| Formula | Case | Theory | Remark | Result |
|---|---|---|---|---|
| the reaction SiHF2* → SiHF* + F* on W(110) | - | harmonic transition-state theory on r2SCAN+rVV10//rev-vdW-DF2 | the same calculation in rev-vdW-DF2 missed its lab check on barriers | decadic logarithm of the forward rate coefficient in s⁻¹ at 200 °C 9.4; decadic logarithm of the forward rate coefficient in s⁻¹ at 300 °C 10.0; decadic logarithm of the forward rate coefficient in s⁻¹ at 400 °C 10.4; common logarithm of the rate constant of the back reaction in s⁻¹ per site, at 300 °C and unit coverages 8.1 |
| bare Ir(111) surface | surface Ir atom (bonded to 9 Ir, and to F of the adsorbate; level with the adsorbate-free surface's top heavy atom) beside reacted SF4 (split into F3S (on Ir) and F (on Ir)), adsorbed at a surface density of 0.98 × 10¹⁴ per cm² | PBEsol ΔSCF on r2SCAN+rVV10 geometries | its lab check passed, but had no case like this; other products may be lower | Ir 4f7/2 binding energy (referenced to the Fermi level, calibrated to one measured line) 60.96 eV; Ir 4f7/2 core-level shift with respect to the substrate line 0.15 eV |